Computed values

antifluorite disodium sulfide was studied in mBJ, where its calculated E_gap equals 5.07 eV.
Within HSE06, ZnGaAsS (R3m) is found to have a calculated E_gap of 1.94 eV.